DFT results

With r²SCAN, we obtain for recoil-free γ-ray resonance absorption by tin-119 in orthorhombic Pd₃SnTe in Pmc2₁ an isomer shift against CaSnO3 or SnO2 (Sn) of 1.84 mm/s, a quadrupole splitting (Sn) of -1.23 mm/s, a field gradient Vzz (Sn) of 14.5 ×10²¹ V/m² and a field gradient's asymmetry (Sn) of 0.32.